## In4Ga3N7 [I-4m2]
MACE-MPA-0 (machine-learned potential) results
Hill shear modulus: 58.79 GPa
VRH-averaged elastic modulus E: 152.4 GPa
elastic constant C<sub>11</sub>: 221.7 GPa
elastic constant C<sub>12</sub>: 44.93 GPa
elastic constant C<sub>13</sub>: 102.7 GPa
elastic constant C<sub>33</sub>: 175.7 GPa

## Pd<sub>5</sub>Ag<sub>2</sub> intermetallic [C2/c, No. 15], lead-on-silver substitution, 25% Pb doping
DFT-HSE06 results
near-Fermi-level density of states (DOS, window half-width ≈ 0.4 eV): 0.543 states/eV per atom

## thallium palladium selenide (Tl<sub>2</sub>Pd<sub>3</sub>Se<sub>4</sub>) [Fmmm, No. 69]
DFT-PBEsol results
frequency of the lowest Γ-point optical mode (negative values denote imaginary frequencies): 11.65 cm^-1

## BiCaClS<sub>2</sub> (100) surface [C2/m, No. 12], 19.7-Å-thick slab
DFT-PBEsol results
IP: 5.37 eV

## Pt2NiIn4 [R-3m], (10-11) surface, 7.2 Å film
DFT-r2SCAN results
mean NN distance: 2.641 Å
slab thickness d between the centres of the outermost atoms: 5.526 Å
shortest interatomic distance d<sub>min</sub>: 2.531 Å

## PbAt2 [R-3m], sheet, 1 layer
r²SCAN+rVV10+SOC results
IP: 5.39 eV

## strontium iron zirconium oxide (SrFe<sub>2</sub>ZrO<sub>6</sub>) [Pmn2<sub>1</sub>, No. 31]
rigid-ion Morse (force field) results
remark: not the ground state
V/N: 11.2 A^3/atom

## SSe<sub>2</sub>Te<sub>3</sub>Zn<sub>6</sub> [Cm, No. 8], neutral antisite sulfur on the tellurium sublattice (site 2 of 3), pure-element reservoirs, 24-atom supercell
PBEsol+D3 results
remark: doubtful: it includes the strain energy of another functional's geometry
ΔE<sub>f</sub>: -0.57 eV

## yttrium scandium aluminum nitride (Y<sub>2</sub>Sc<sub>4</sub>AlN<sub>7</sub>) [R-3m, No. 166], neutral yttrium vacancy, 42-site supercell
DFT-HSE06 results
computed largest energy gap near the Fermi level: 1.175 eV
computed energy of the lowest unoccupied state relative to the highest occupied state: 0.000 eV
highest spin moment of any atom: 0.145 Bohr magnetons

## Zr2TaS6 [C2/m], sheet, 2 layers
DFT-r2SCAN results
remark: doubtful
E<sub>vac</sub> − E<sub>F</sub>: 5.33 eV

## SbAs [Imm2]
HLE17 results
remark: doubtful
near-Fermi-level density of states (DOS, window half-width ≈ 0.4 eV): 0.109 states/eV per atom

## vanadium copper oxide (VCu<sub>3</sub>O<sub>6</sub>) [Cmc2<sub>1</sub>, No. 36], (100) face, 7.9-Å-thick slab
DFT-HSE06 results
electron affinity (EA): 5.85 eV

## ordered Cs<sub>0.2</sub>K<sub>0.8</sub>H (010) surface [C2/m, No. 12], 8.1-Å-thick slab
r²SCAN+SOC results
electron affinity (EA): 0.47 eV

## CSiW<sub>2</sub> [Pmm2, No. 25]
rev-vdW-DF2 results
near-Fermi-level density of states (DOS, window half-width ≈ 0.4 eV): 0.545 states/eV per atom

## 4H(b)-Se<sub>2</sub>Ta, vanadium-on-tantalum substitution (site 2 of 2), 25% V doping
HSE06+D3(BJ) results
remark: doubtful
spin polarisation of the electronic states near the Fermi level: 23.45 %
net μ<sub>spin</sub> per cell: 0.283 Bohr magnetons

## ordered Ga<sub>0.75</sub>Al<sub>0.25</sub>As [R3m, No. 160], lead-on-aluminum substitution (site 2 of 2), 1 out of 6
DFT-r2SCAN results
a: 4.035 Å
unit-cell parameter c: 79.08 Å
doped-site bond distance d<sub>avg</sub>, averaged over the 4 nearest neighbours: 2.748 Å
volumetric strain based on volume per atom: 1.963 %